DFT results

According to SevenNet-0 (machine-learned potential), NaAg₁₁Sb₄O₁₆ (P2, No. 3) (remark: doubtful: the cell and its end members may not have kept one structure) has an energy of mixing from Ag3SbO4 and Na3SbO4 in the P4122 structure of -3.127 meV/atom.
According to DFT (r2SCAN), Na₇Ag₅Sb₄O₁₆ (P2, No. 3) (remark: doubtful: the cell and its end members may not have kept one structure) has an energy of mixing from Ag3SbO4 and Na3SbO4 in the P4122 structure of -11.44 meV/atom.